When the band of the Si-O stretch of OH bonded to Si (mixed with the bend of OH bonded to Si; motion of the slab's own bonds; 5 modes per cell) at the reacting site before the step O-H* + Hf(MeCp)2Me(OMe) → O-Hf(MeCp)Me(OMe)* + MeCpH on α-cristobalite SiO2(101) with a single-silanol density of 4.9 nm⁻² (1.6 nm² cell) is calculated with rev-vdW-DF2, the mean length of the stretching bonds is 1.644 Å.